crystal & system & method & remark & result \\
\hline
hydroxylated α-cristobalite SiO2(101) (single silanols, 4.9 OH/nm²) & N atom (in C9H17HfN2O3; bonded to 2 C and Hf; accepting an H bond from O; one of 2 alike) of the adsorbed product of the step O-Hf(C5H5)(NMe2)2* + O3 → O-Hf(NMe2)2(C5H5O3)* (earlier: HfCp(NMe2)3 binds at O-H and loses NMe2 as HNMe2), adsorbed at a surface density of 0.61 × 10¹⁴ per cm² & r2SCAN ΔSCF on r2SCAN+rVV10 geometries & not checked against measurements; the product may have lower forms & BE(N 1s) − BE(N 1s of N bound to 2 C and one Hf in gas-phase HfCp(NMe2)3) 0.50 eV; N 1s core-level shift in the initial-state approximation, referenced to N bonded to 2 C and Hf in gaseous tris(dimethylamido)cyclopentadienylhafnium 1.01 eV; core-hole screening contribution to the N 1s BE shift (referenced to N with 2 C and one Hf as bonded neighbors in HfCp(NMe2)3 vapor) -0.51 eV \\
amorphous InGaZnO4 & O atom (neighbours Ga at 1.89 Å (which has 5 O), In at 2.07 Å (6 O), In at 2.28 Å (6 O), In at 2.52 Å (6 O)), defect-free, quenched sample 1 & r2SCAN ΔSCF & not checked against measurements; a learned potential made the glass & O 1s XPS binding energy shift vs. the mean over O atoms in the defect-free film -0.43 eV \\